Calculated properties

When Bi2 O2 Te1 (#139) is calculated with TPSS, the calculated energy band gap is 0.0 eV.

We ran DFT-HSE06 on F6 Li1 Lu1 Rb2 (#225) and found that its mean atomic volume is 16 Å3/atom.

When F1 H1 O1 Zn1 (#62) (+4.5% shear strain between [100] and [010]) is calculated with DFT-HSE06 (remark: without LO-TO splitting), the ω_max(Γ) is 3740 cm^-1.

When Nb2 Ta4 W3 (#164) is calculated with DFT-r2SCAN, the theoretical density is 15.71 g/cc, the average nearest-neighbor distance ⟨d_NN⟩ is 2.772 angstrom, the cell length a is 4.603 angstrom, the c-axis lattice parameter is 8.415 angstrom and the average of the 8 shortest interatomic distances from the Ta site is 2.822 angstrom.

When Ir1 O4 V1 (#65) is calculated with DFT-r2SCAN, the mean atomic volume is 10 Å3/atom.

When Al6 Cu2 Pt1 Ru3 (#107) is calculated with optB86b-vdW (remark: doubtful: it includes the strain energy of another functional's geometry), the ΔH_mix relative to Ru₂CuAl₃ (P4/mmm) and Pt₂CuAl₃ (P4/mmm) is -21.31 meV atom⁻¹.

We ran DFT-HSE06 on Au1 Ta4 (#87) and found that its E_f is 0.0 eV atom⁻¹.

We ran WC on B19 VPt (remark: doubtful: the average over energy may be far from the value at the Fermi level itself, and can even change the other way) and found that its density of states within about 0.2 eV of the Fermi energy is 0.980 states/eV per atom.

We ran DFT-HSE06 on Cu5Si (P-62m) (-3% uniaxial strain along [11-20], other dimensions held) and found that its density of states within about 0.2 eV of the Fermi energy is 0.225 states/eV per atom, its energy difference ΔE with respect to the unstrained lattice is 5.935 meV atom⁻¹ and its uniaxial stress (tension positive) is -5.298 GPa.

When Br6 Cs1 In2 Y1 (#146) is calculated with r2SCAN0, the calculated energy band gap is 4.4 eV.

When As1 Sb3 Se4 Te2 (#6) is calculated with r2SCAN+rVV10 (remark: doubtful: the gap is so narrow that the bands may be inverted), the conduction-band effective mass is 0.15 m0.

We ran DFT-PBEsol on Ga4 Mg1 O10 Pb3 (#1) and found that its lowest zone-center optical phonon frequency (negative if imaginary) is 43.66 cm^-1, its average high-frequency dielectric constant is 4.685 and its n_avg (long-wavelength limit, mean over directions) is 2.164.